Within HISS, F on O's site in amorphous InGaZnO4 (cooled at 270 K/ps) (at an O site originally bonded to Ga at 1.82 Å, In at 2.14 Å, In at 2.32 Å) (remark: a learned potential made the glass; not checked against measurements; one site in one model) is found to have a reaction energy of filling the O vacancy (negative if favourable) (from ½F2, charge 0 when empty and +1 when filled, Fermi level at the conduction band minimum) of -4.01 eV and a reaction energy of filling the O vacancy (negative if favourable) (from ½F2, charge +2 when empty and +1 when filled, Fermi level at the conduction band minimum) of -4.54 eV.